DFT results

Within r2SCAN+rVV10, the reaction Hf(OiPr)4 → C12H27HfO4* + H* (by C-H scission, on the surface's metal atoms; Hf(OiPr)4 = tetraisopropoxohafnium) on pristine cubic TaN(100), distorted (slab cell with a surface area of 1.54 nm²) (remark: this method missed its lab check on barriers; a structure isn't fully relaxed; the ideal slab's distortion is peculiar to this cell) is found to have a reaction barrier from the adsorbed state of 1.31 eV and an apparent activation energy relative to the separated reactants of -3.60 eV.
Within transition-state theory on ωB97M-V//r2SCAN+rVV10, the reaction Si(OH)(OtBu)3 → C12H27O4Si* + H* (by O-H scission; Si(OH)(OtBu)3 = tris(tert-butoxy)(hydroxy)silane) at a full inhibitor layer of (dimethylamino)trimethylsilane (bound by SiMe3(NMe2) + H* → SiC3H9* + C2H7N; 2.8 per nm²), less one molecule per cell, on a-SiO₂ with a surface OH coverage of 4.1 per nm² (surface cell area 1.45 nm², p = 10 Pa) (remark: not checked against measurements; one patch of a glass that a learned potential made; the slab has a lower form; with estimated vibrations) is found to have a log10(net TOF / s⁻¹) at 150 °C, without competing reactions of -11.1, a log10(net TOF / s⁻¹) at 250 °C, without competing reactions of -9.7 and a log10(net TOF / s⁻¹) at 350 °C, without competing reactions of -8.7.
The reaction Co(CO)3(NO) → O* + C3CoNO3* at a full inhibitor layer of butanethiol (bound by BuSH → C4H9S* + ½ H2; 5.6 per nm²) on bare TiN(100) (1.78 nm² cell) was studied in r2SCAN+rVV10 (remark: an unconfirmed saddle; the inhibitors move aside, over an unknown barrier; the reference layer relaxed to a lower form), where its q_B(reacting N, TS) from Bader charge analysis equals -0.84 e and its q_B(reacting O, TS) from Bader charge analysis equals -0.87 e.
Within transition-state theory on HSE06-D3(BJ)//r2SCAN+rVV10, tricarbonyl(trimethylenemethane)ruthenium adsorbed on a full inhibitor layer of aniline (bound by aniline + OH* → C6H6N* + H2O; 3.6 per nm²) on wurtzite CoO(0001) with 5.7 bridging OH per nm² (a model of native cobalt oxide) (slab cell with a surface area of 1.40 nm²) (remark: not checked against measurements; with estimated vibrations) is found to have an activation energy of non-dissociative desorption at 250 °C (Arrhenius) of 0.57 eV, a log10 k_des (k_des in s⁻¹) for desorption of the intact molecule at 150 °C of 10.7, a log10 k_des (k_des in s⁻¹) for desorption of the intact molecule at 250 °C of 12.1 and a log10 k_des (k_des in s⁻¹) for desorption of the intact molecule at 350 °C of 12.9.
Within transition-state theory on r2SCAN+rVV10, MoF6 adsorbed on a full inhibitor layer of (dimethylamino)trimethylsilane (bound by SiMe3(NMe2) → SiC5H14N* + ½ H2; 2.0 per nm²) on bare W(110) surface (surface cell area 1.48 nm², p = 10 Pa) (remark: not checked against measurements; with estimated vibrations) is found to have a log10 of the fractional coverage of physisorbed or chemisorbed intact molecules in equilibrium with the gas at 400 °C, not counting reactions of 0.0.
The reaction Ru(dmbd)(CO)3 → RuC9H10O3* (in which the surface's O-H bond parts; Ru(dmbd)(CO)3 = tricarbonyl(2,3-dimethylbutadiene)ruthenium) on hydroxylated monoclinic HfO2(-111), with 2.3 terminal OH and 2.3 bridging OH per nm² (1.31 nm² cell) was studied in rev-vdW-DF2//r2SCAN+rVV10 (remark: r2SCAN+rVV10 missed its lab check on barriers), where its reaction barrier from the adsorbed state equals 0.76 eV and its apparent activation energy relative to the separated reactants equals -0.04 eV.
The reaction Ru(EtCp)2 → C14H17Ru* + H* (by C-H scission; Ru(EtCp)2 = bis(ethylcyclopentadienyl)ruthenium) on bare Cu(100) surface (slab cell with a surface area of 1.01 nm²) was studied in r2SCAN+rVV10 (remark: not checked against measurements), where its reaction energy with the products still adsorbed, referenced to the separated reactants equals -1.18 eV.
The reaction Mo(CO)6 → Mo(CO)5* + CO at a full inhibitor layer of octylphosphonic acid (bound by OctPO3H2 + NH2* → PC8H18O3* + NH3; 4.3 per nm²), less one molecule per cell, on amorphous Si3N4 with 4.3 NH2 and 4.3 NH per nm² (1.16 nm² cell, gas at 10 Pa) was studied in transition-state theory on ωB97M-V//r2SCAN+rVV10 (remark: not checked against measurements; a structure isn't fully relaxed; from a constrained structure, not a true saddle; its edge-sharing tetrahedra may be unusually reactive; one patch of a glass that a learned potential made; the reference layer relaxed to a lower form; the slab has a lower form; with estimated vibrations), where its log10 of the rate constant from the adsorbed state in s⁻¹ at 250 °C equals -45.4.
The reaction Hf(MeCp)2Me2 → HfC7H10* + C6H7* + CH3* (in which further bonds part too; Hf(MeCp)2Me2 = dimethylbis(methylcyclopentadienyl)hafnium) on bare Ru(0001) surface (slab cell with a surface area of 1.57 nm²) was studied in RPBE//r2SCAN+rVV10 (remark: r2SCAN+rVV10 missed its lab check on barriers; a higher saddle may lie on the way; a lower path may exist; other bonds change too; the saddle may be that of another motion), where its apparent activation energy relative to the separated reactants equals 0.97 eV.
Within transition-state theory on ωB97M-V//r2SCAN+rVV10, MoO2Cl2 adsorbed on a full inhibitor layer of ethanol (bound by EtOH + OH* → C2H5O* + H2O; 3.4 per nm²) on amorphous MoO3 with 4.1 OH per nm² (a model of molybdenum's native oxide) (1.46 nm² cell) (remark: not checked against measurements; one patch of a glass that a learned potential made; with estimated vibrations) is found to have an activation energy of non-dissociative desorption at 400 °C (Arrhenius) of 0.71 eV, a log10 k_des (k_des in s⁻¹) for desorption of the intact molecule at 250 °C of 11.2 and a log10 k_des (k_des in s⁻¹) for desorption of the intact molecule at 400 °C of 12.8.
The reaction Hf(NMe2)4 → C8H23HfN4* + H* (by C-H scission; Hf(NMe2)4 = tetrakis(dimethylamido)hafnium) at a full inhibitor layer of aniline (bound by aniline → C6H6N* + H*; 3.6 per nm²), less one molecule per cell, on unpassivated (111)-oriented CoSi₂ with a terminal Si-Co-Si trilayer (slab cell with a surface area of 1.10 nm²) was studied in r2SCAN+rVV10 (remark: not checked against measurements; an unconfirmed saddle), where its apparent activation energy relative to the separated reactants equals -0.13 eV, its reaction barrier from the adsorbed state equals 0.83 eV and its ΔE_TS, inhibited minus uninhibited surface, each at its best site equals 2.48 eV.
Within optB88-vdW//r2SCAN+rVV10, the reaction C6H6N* + H2 → aniline + H* at a full inhibitor layer of aniline (bound by aniline + OH* → C6H6N* + H2O; 3.8 per nm²) on disordered RuO₂ layer on Ru(0001), with 3.8 OH per nm² (a model of ruthenium's native oxide) (slab cell with a surface area of 1.57 nm²) (remark: r2SCAN+rVV10 missed its lab check on layers' densities and losses; its electronic state is in doubt; one patch of a glass that a learned potential made) is found to have a reaction barrier from the adsorbed state of 0.59 eV, an apparent activation energy relative to the separated reactants of 0.51 eV, a reaction energy with the products still adsorbed, referenced to the separated reactants of -1.12 eV, a reaction energy from the separated reactants to the separated products of 0.92 eV and an energy of desorption of the volatile product of 2.04 eV.
Within transition-state theory on r2SCAN+rVV10, the reaction MoCl5 → MoCl4* + Cl* at a full inhibitor layer of pyridine (bound by pyridine → C5H4N* + ½ H2; 4.2 per nm²), less one molecule per cell, on bare Pt(111) surface (surface cell area 1.67 nm², p = 10 Pa) (remark: not checked against measurements; an unconfirmed saddle; the inhibitors move aside, over an unknown barrier; the product can fall back, so it assumes a further step that takes 1 s; with estimated vibrations) is found to have a log10(net TOF / s⁻¹) at 250 °C, without competing reactions of -0.4, a log10(net TOF / s⁻¹) at 400 °C, without competing reactions of -0.2 and a log10(net TOF / s⁻¹) at 550 °C, without competing reactions of -0.3.
The reaction Mo(PhEt)2 → Mo(PhEt)* + PhEt (Mo(PhEt)2 = bis(ethylbenzene)molybdenum) on bare amorphous Al2O3 (1.11 nm² cell) was studied in optB88-vdW//r2SCAN+rVV10 (remark: not checked against measurements; one patch of a glass that a learned potential made), where its reaction energy from the separated reactants to the separated products equals -0.16 eV.
Within transition-state theory on rev-vdW-DF2//r2SCAN+rVV10, HfCl4 adsorbed on a full inhibitor layer of butanethiol (bound by BuSH → C4H9S* + ½ H2; 6.5 per nm²) on NiAl(110) (clean surface) (surface cell area 0.92 nm², p = 10 Pa) (remark: not checked against measurements; with estimated vibrations) is found to have a log10 of the fractional coverage of physisorbed or chemisorbed intact molecules in equilibrium with the gas at 250 °C, not counting reactions of -10.6.
The reaction MoO2Cl2 → MoOCl2* + O* at a full inhibitor layer of pyridine (bound by pyridine → C5H4N* + ½ H2; 4.6 per nm²) on bare Mo(110) surface (slab cell with a surface area of 1.54 nm²) was studied in rev-vdW-DF2//r2SCAN+rVV10 (remark: not checked against measurements; other bonds change too; the inhibitors move aside, over an unknown barrier), where its reaction energy with the products still adsorbed, referenced to the separated reactants equals -2.80 eV.